{"compound": "surface reaction NH2N_ads → NHN_ads + H_ads on single-crystal Ru(10-15)", "method": "optB88-vdW//rev-vdW-DF2", "remark": "the same calculation in rev-vdW-DF2 missed its lab check", "forward barrier E_a,fwd, referenced to the adsorbed reactant [eV]": 0.71}
{"compound": "the reaction CHCC* → CH* + C2* on Al/Ir-terminated IrAl(110)", "method": "rev-vdW-DF2", "remark": "this method missed its lab check", "forward barrier E_a,fwd, referenced to the adsorbed reactant [eV]": 0.86}